Simulation summary

Q: What does DFT (LDA) give for monoclinic Ti2Sc2O7 (space group C2/m) (remark: doubtful: it includes the strain energy of another functional's geometry)?
A: The energy of formation is -3.61 eV/atom.

Q: What does MACE-MPA-0 (machine-learned potential) give for trigonal PbSnSi (space group P-3m1)?
A: The energy of formation is 0.32 eV/atom.

Q: What does DFT-PBEsol give for monoclinic AlLiSe2O8 (space group C2/m)?
A: The energy of formation is -1.39 eV/atom.

Task: estimate the DFT-PBEsol result for cubic InSnAu2 (space group Fm-3m).
Answer: energy of formation -0.06 eV/atom

Task: estimate the MS1 result for trigonal SnHf2S2Se4 (space group P3m1) (remark: doubtful: it includes the strain energy of another functional's geometry).
Answer: energy of formation -1.06 eV/atom

Q: What does r2SCAN-L give for Ti3MoC2N2 (space group Cmmm)?
A: The energy of formation is -1.19 eV/atom.

Q: What does vdW-DF3-opt2 give for AlB2-type Ga2Ba (remark: doubtful: it includes the strain energy of another functional's geometry)?
A: The energy of formation is -0.51 eV/atom.

Task: estimate the DFT-r2SCAN result for monoclinic Bi2GeTe4 (space group C2/m) (remark: doubtful: it includes the strain energy of another functional's geometry).
Answer: energy of formation -0.13 eV/atom
Measurements on Bi2GeTe4 (R-3m) find a formation enthalpy of -149.8 kJ/mol, or -0.2218 eV/atom (298 K, EMF).